Q: What does r2SCAN with spin–orbit coupling give for p-type transport in O9V2Zn4 (space group P21, no. 4)?
A: The highest power factor over relaxation time (300 K) is 10 ×10¹⁰ W/(m K² s), the highest power factor over relaxation time (600 K) is 15 ×10¹⁰ W/(m K² s) and the highest power factor over relaxation time (900 K) is 15 ×10¹⁰ W/(m K² s).

Q: What does HSE06 with spin–orbit coupling give for p-type transport in As2GeK2 (space group Ibam, no. 72)?
A: The highest power factor over relaxation time (300 K) is 8.9 ×10¹⁰ W/(m K² s), the highest power factor over relaxation time (600 K) is 21 ×10¹⁰ W/(m K² s) and the highest power factor over relaxation time (900 K) is 29 ×10¹⁰ W/(m K² s).

Task: estimate the r2SCAN with spin–orbit coupling result for BiCuW2O8 (space group P-1) (remark: The undoped crystal's own electrons and holes change the coefficient by 10 μV/K or more up to 10¹⁸ per cm³ at 600 K and up to 10¹⁹ at 900 K, and the second set's often at heavier doping and lower temperature too. Those values, of which some even have their sign reversed, hang on the gap, and on giving electrons and holes the same relaxation time. r2SCAN usually makes a gap too narrow. HSE06 gives these bands a gap of 1.81 eV; The holes are so heavy that they may hop rather than move in bands, which the calculation assumes).
Answer: undoped Seebeck coefficient (best conducting, 600 K) -784 μV/K, undoped Seebeck coefficient (best conducting, 900 K) -548 μV/K, undoped Seebeck coefficient (second, 600 K) -287 μV/K, undoped Seebeck coefficient (second, 900 K) -204 μV/K, undoped Seebeck coefficient (third, 600 K) -118 μV/K and undoped Seebeck coefficient (third, 900 K) -153 μV/K

Task: estimate the DFT (r2SCAN) result for hexagonal Li2O2 (space group P63/mmc).
Answer: mean phonon frequency (Li) 415 cm-1 and mean phonon frequency (O) 392 cm-1

Q: What does HSE06 with spin–orbit coupling give for CdHgTe2 (space group Cm, no. 8)?
A: The undoped Seebeck coefficient with scattering by density of states (300 K) is -736 μV/K, the undoped Seebeck coefficient with scattering by density of states (600 K) is -354 μV/K and the undoped Seebeck coefficient with scattering by density of states (900 K) is -231 μV/K.

Task: estimate the hybrid DFT (HSE06) result for GeO6S2 (space group P21/c, no. 14).
Answer: electronic permittivity 2.95, refractive index 1.72, birefringence 0.104, reflectance below the gap 0.070 and electronic polarisability 11.0 Å³ per formula unit

Task: estimate the r2SCAN+U result for Cr2O6Re (space group P42/mnm, no. 136) (remark: without LO-TO splitting).
Answer: highest zone-center phonon 806 cm⁻¹

Task: estimate the DFT (r2SCAN) result for AlFeGd3S7 (space group P63, no. 173) (for T = 300 K).
Answer: lattice thermal conductivity within one 100 nm grain (a) 0.53 W/(m K), lattice thermal conductivity within one 100 nm grain (b) 0.53 W/(m K) and lattice thermal conductivity within one 100 nm grain (c) 0.81 W/(m K)

Task: estimate the DFT (r2SCAN) result for Nd3CuSiS7 (space group P63).
Answer: electronic permittivity 6.78, ionic permittivity 7.62, refractive index 2.60, birefringence 0.072, reflectance below the gap 0.198 and electronic polarisability 40.9 Å³ per formula unit

Task: estimate the DFT (r2SCAN) result for Ba2BiO6Sr (space group P21/c, no. 14).
Answer: mean on site force constant (Ba) 69 N/m, mean on site force constant (Sr) 127 N/m, mean on site force constant (Bi) 289 N/m and mean on site force constant (O) 112 N/m

Task: estimate the DFT (r2SCAN) result for gallium tantalate (GaTaO4) (space group Pnc2, no. 30) (for T = 600 K).
Answer: lattice thermal conductivity (a) 4.0 W/(m K), lattice thermal conductivity (b) 3.9 W/(m K) and lattice thermal conductivity (c) 2.8 W/(m K)

Q: What does DFT (r2SCAN) give for BiMnS5Sr2 (space group Cmc21, no. 36) (for T = 300 K)?
A: The lattice thermal conductivity (a) is 1.5 W/(m K), the lattice thermal conductivity (b) is 0.51 W/(m K) and the lattice thermal conductivity (c) is 0.62 W/(m K).